First-principles data

Formula & Symmetry & Case & Method & Result \\
\hline
Al5P3AsSb & No. 160 & (11-20) surface, 8.0 Å thick film & LDA & electron affinity χ 4.50 eV \\
TlHf2C MAX phase & - & (10-10) surface, 11.5 Å thick film & r²SCAN & work function φ 3.62 eV \\
Mg3AlSc2Cd2 & Immm & - & PET-OMAD-S (machine-learned potential) & mean atomic volume 20.4 A^3/atom \\
AlPtLu & No. 62 & neutral Lu vacancy (V_Lu), supercell of 24 atoms & HSE & D(E) averaged from about 0.4 eV below to about 0.4 eV above EF 0.351 states/eV per atom \\